Computed values

Mo3 Re1 S6 Se2 [Cm] by r2SCAN+D3(BJ) => shortest distance from Re to its first shell of neighbours 2.356 Å, longest distance from Re to its first shell of neighbours 2.490 Å
ZnReS4 [P2/m] by GGA-PBEsol => shortest distance from Re to its first shell of neighbours 2.327 Å, longest distance from Re to its first shell of neighbours 2.362 Å
Mo1 O5 Re1 [Cc] by GGA-PBE => shortest distance from Re to its first shell of neighbours 1.857 Å, longest distance from Re to its first shell of neighbours 2.082 Å